Simulation summary

| Crystal | Case | Functional | Remark | Net s spin on the atom (in its PAW sphere) [electrons] |
|---|---|---|---|---|
| amorphous InGaZnO4 | H atom (neighbours Zn at 1.63 Å (which has 3 O), Zn at 1.74 Å (3 O); nearest O at 2.91 and 2.92 Å; H at 2.21 Å) at an O vacancy holding two H (charge +1; as two H on metals; the missing O was bonded to 1 Ga and 3 Zn; nearest metals Zn at 1.8 Å, Zn at 1.9 Å, Zn at 2.6 Å, Ga at 3.1 Å and In at 3.4 Å) | HSE06 on r2SCAN geometries | a learned potential made the glass; the structure isn't a minimum in HSE06; this form is never the stable one in HSE06 | 0.028 |